Within PBEsol+DMFT, CaFeOTe in P21/m (-1% biaxial strain in the (001) plane) is found to have a maximum dynamically screened moment of a d shell in the paramagnetic state of 3.764 μ_B and a maximum equal-time d-shell moment of 3.799 μ_B.
MoOBr2 in C2/m was studied in PBEsol+DMFT, where its maximum dynamically screened moment of a d shell in the paramagnetic state equals 0.240 μ_B, its maximum equal-time d-shell moment equals 1.721 μ_B and its effective mass enhancement equals 1.270.
Within PBEsol+DMFT, Rh₈Fe₂ZrHfMg₄ in I4/mmm, no. 139 is found to have a maximum dynamically screened moment of a d shell in the paramagnetic state of 2.988 μ_B and a maximum equal-time d-shell moment of 3.112 μ_B.
Within PBEsol+DMFT, FeCs₂Se₂O₆ in R3̄m, no. 166 is found to have a maximum dynamically screened moment of a d shell in the paramagnetic state of 3.865 μ_B and a maximum equal-time d-shell moment of 3.885 μ_B.